Calculated properties

| Crystal | Symmetry | System | Theory | Remark | net spin moment [μ_B/atom] | expt. |
|---|---|---|---|---|---|---|
| Ni5Ge | No. 65 | - | rev-vdW-DF2 | - | 0.11 | - |
| Ba3Ti2S6 | I4/mmm | - | HSE06 | - | 0.17 | - |
| CrCu2ScN | No. 123 | - | r²SCAN+SOC | doubtful: a reported test of magnetic order or of stability may not show what is said of it | 0.52 | - |
| ordered MnAl0.75Ga0.25Ge | No. 107 | - | LAK | - | 0.95 | - |
| NdCuP2 | I-4m2 | - | r²SCAN | - | 0.78 | - |
| CuCrO2 | No. 63 | +1.5% strain applied along the [100] axis | LDA | - | 0.00 | - |
| gamma′-TiCo3 | - | biaxial ε_∥ = -1.2%, (110) plane | WC | - | 0.64 | - |
| TaMnCrS6 | No. 8 | - | rVV10 | - | 0.65 | - |
| Fe3Co2Ni | No. 10 | - | SCAN+rVV10 | - | 2.18 | - |
| ordered FrMnBr0.5Cl2.5 | No. 38 | +2.4% axial strain along [100] at fixed cross-section | r²SCAN | not the ground state | 1.00 | - |
| CoPd3 | P4/mmm | -1% biaxial strain in the (001) plane | PBEsol | - | 0.70 | unstrained CoPd3 (phase not stated): saturation moment per atom = 0.84 μB |
| FeNbO4 | No. 30 | in the ScNbO4 lattice | TPSS | - | 0.83 | - |
| Ta2CrRu | No. 225 | in the Ta2WRu lattice | rMS-RPBEl | - | 0.00 | - |
| ordered MgMnSi0.75Ge0.25 | No. 107 | +1.5% strain applied along the [110] axis | PBEsol+SOC | not the ground state; doubtful: the result may owe much to the strain of another method's geometry | 0.69 | - |
| CaRuPb2O6 | No. 148 | - | HISS | - | 0.20 | - |
| ZrMn2O6 | P-31m | at 5 GPa | r²SCAN+rVV10 | not the ground state | 0.67 | - |